We ran r2SCAN+D4 on Sb2S3 in R-3m and found that its density is 4.60 g/cc. Experimentally, Sb2S3 (stibnite, Pnma) has a density of 4.56 g/cm³.

When BaHfTi2N4 in P4/nmm is calculated with PBEsol, the density is 7.15 g/cc, the E_hull (compound itself excluded from the hull) is 125 meV/atom and the density of states at the Fermi energy is 0.39 per eV per atom.

When KInHfTeSe₆ in P312, trigonal is calculated with r2SCAN+rVV10, the density is 4.96 g/cc, the E_hull (compound itself excluded from the hull) is 49 meV/atom and the cohesive energy is 3.76 eV/atom.

When beryllium hydrogencarbonate in C2/c, monoclinic is calculated with r2SCAN+rVV10, the density is 2.11 g/cc, the E_hull (compound itself excluded from the hull) is -2 meV/atom and the cohesive energy is 5.33 eV/atom.

When Cs₂RbIn₂AlSe₆ in I4/mcm, tetragonal is calculated with r2SCAN+rVV10, the density is 4.84 g/cc, the E_hull (compound itself excluded from the hull) is 38 meV/atom and the cohesive energy is 3.49 eV/atom.

We ran r2SCAN on Na6VO4(O2)2 in P21/m and found that its density is 2.51 g/cc, its E_hull (compound itself excluded from the hull) is 44 meV/atom and its cohesive energy is 3.95 eV/atom.

We ran r2SCAN on iron sesquioxide in Pbca, orthorhombic and found that its density is 5.39 g/cc, its E_hull (compound itself excluded from the hull) is 36 meV/atom and its cohesive energy is 5.22 eV/atom. When Fe2O3 (R-3c) is measured, the cohesive energy is 2402 kJ/mol (atomisation enthalpy at 298 K, from tabulated formation and atomisation enthalpies, thermochemical cycle). When Fe2O3 (α, R-3c) is measured, the density is 5.24 g/cm³ (mineral).

We ran r2SCAN on MgScTi2CN3 in R3m and found that its density is 4.41 g/cc, its E_hull (compound itself excluded from the hull) is 110 meV/atom, its cohesive energy is 6.11 eV/atom and its density of states at the Fermi energy is 0.11 per eV per atom.

When Co₂Ni₂Cu in I4/mmm, tetragonal is calculated with r2SCAN, the density is 9.21 g/cc, the E_hull (compound itself excluded from the hull) is 42 meV/atom, the cohesive energy is 4.51 eV/atom and the density of states at the Fermi energy is 0.70 per eV per atom.

When half-Heusler ZrIrAs in F4̄3m, cubic is calculated with r2SCAN, the density is 10.37 g/cc, the E_hull (compound itself excluded from the hull) is -44 meV/atom and the cohesive energy is 6.29 eV/atom.

We ran r2SCAN on Sr₂Ca₃O(O₂)₄ in C2/m, monoclinic and found that its density is 3.88 g/cc, its E_hull (compound itself excluded from the hull) is 58 meV/atom and its cohesive energy is 4.76 eV/atom.

When Hf₂Pd₅Au in P4/mmm, tetragonal is calculated with r2SCAN, the density is 13.90 g/cc, the E_hull (compound itself excluded from the hull) is 113 meV/atom, the cohesive energy is 5.29 eV/atom and the density of states at the Fermi energy is 0.85 per eV per atom.

When Cs₃Sc₇Zr₃S₁₅ in Cm, monoclinic is calculated with r2SCAN, the density is 3.55 g/cc, the E_hull (compound itself excluded from the hull) is 29 meV/atom and the cohesive energy is 5.31 eV/atom.

When CaHf2N2 in R-3m is calculated with r2SCAN, the density is 9.22 g/cc, the E_hull (compound itself excluded from the hull) is 132 meV/atom, the cohesive energy is 6.28 eV/atom and the density of states at the Fermi energy is 0.54 per eV per atom.

We ran r2SCAN on Co₃₂Si₁₅B in Cm, monoclinic and found that its density is 7.74 g/cc, its E_hull (compound itself excluded from the hull) is 26 meV/atom, its cohesive energy is 5.03 eV/atom and its density of states at the Fermi energy is 0.47 per eV per atom.

We ran r2SCAN on MgPd in P4/mmm, tetragonal and found that its density is 6.93 g/cc, its cohesive energy is 3.63 eV/atom and its density of states at the Fermi energy is 0.34 per eV per atom.

When Ca₃Sc₄O₉ in C2/m, monoclinic is calculated with r2SCAN, the density is 3.80 g/cc, the E_hull (compound itself excluded from the hull) is 29 meV/atom and the cohesive energy is 6.60 eV/atom.

We ran r2SCAN+rVV10 on NaLi6Be4Mo9Si14N36 in Amm2 and found that its density is 4.57 g/cc, its E_hull (compound itself excluded from the hull) is -7 meV/atom, its cohesive energy is 5.76 eV/atom and its density of states at the Fermi energy is 0.05 per eV per atom.

When Sc7Te10 in P21/m is calculated with r2SCAN+rVV10, the density is 5.30 g/cc, the E_hull (compound itself excluded from the hull) is 43 meV/atom, the cohesive energy is 4.61 eV/atom and the density of states at the Fermi energy is 0.19 per eV per atom.

We ran r2SCAN on TaIr4Ge in P21/m and found that its density is 18.99 g/cc, its cohesive energy is 7.24 eV/atom and its density of states at the Fermi energy is 0.312 per eV per atom.

When Cu2Al2SeS3 in C2 is calculated with r2SCAN, the density is 3.88 g/cc, the E_hull (compound itself excluded from the hull) is 5 meV/atom and the cohesive energy is 4.21 eV/atom.

We ran r2SCAN on YPaAs₂ in P6₃/mmc, hexagonal and found that its density is 8.00 g/cc, its E_hull (compound itself excluded from the hull) is 73 meV/atom, its cohesive energy is 5.50 eV/atom and its density of states at the Fermi energy is 0.85 per eV per atom.

We ran r2SCAN on HfFe₆Ge₆ in Immm, orthorhombic and found that its density is 8.77 g/cc, its E_hull (compound itself excluded from the hull) is 17 meV/atom, its cohesive energy is 4.59 eV/atom and its density of states at the Fermi energy is 0.39 per eV per atom.

When BeB₂C₂ in Pmmn, orthorhombic is calculated with r2SCAN, the density is 2.33 g/cc and the cohesive energy is 6.43 eV/atom.

We ran r2SCAN+rVV10 on CsCd₂F₅·2H₂O in Immm, orthorhombic and found that its density is 4.79 g/cc and its cohesive energy is 3.61 eV/atom.

We ran r2SCAN+rVV10 on BeV₂Si₂₁O₄₈ in C2, monoclinic and found that its density is 2.73 g/cc, its E_hull (compound itself excluded from the hull) is 22 meV/atom and its cohesive energy is 6.47 eV/atom.

When EuMn2AsN in Cmcm is calculated with r2SCAN, the density is 7.14 g/cc, the E_hull (compound itself excluded from the hull) is -23 meV/atom, the cohesive energy is 4.18 eV/atom and the density of states at the Fermi energy is 0.22 per eV per atom.

We ran r2SCAN+rVV10 on In₂₇Bi₂₅O in P1, triclinic and found that its density is 8.68 g/cc, its E_hull (compound itself excluded from the hull) is 37 meV/atom, its cohesive energy is 2.66 eV/atom and its density of states at the Fermi energy is 0.25 per eV per atom.

We ran r2SCAN on aluminum orthophosphate in I4₁/a, tetragonal and found that its density is 3.05 g/cc, its E_hull (compound itself excluded from the hull) is 193 meV/atom and its cohesive energy is 5.72 eV/atom. Measurements on AlPO4 (trigonal, P3121) find a density of 2.556 g/cm³ (single crystal, 298 K).

When MgCdSn₂As₄ in I4̄, tetragonal is calculated with r2SCAN+rVV10, the density is 5.06 g/cc, the E_hull (compound itself excluded from the hull) is 0 meV/atom and the cohesive energy is 3.08 eV/atom.

When arsenic monosulfide in C2/c, monoclinic is calculated with r2SCAN+rVV10, the density is 3.54 g/cc, the E_hull (compound itself excluded from the hull) is -8 meV/atom and the cohesive energy is 3.23 eV/atom. In the lab, As4S4 (realgar, P21/c) shows a density of 3.6 g/cm³ (given as specific gravity).

We ran r2SCAN+D4 on Lu6Y4Te15 in C2/m and found that its density is 6.49 g/cc and its E_hull (compound itself excluded from the hull) is 31 meV/atom.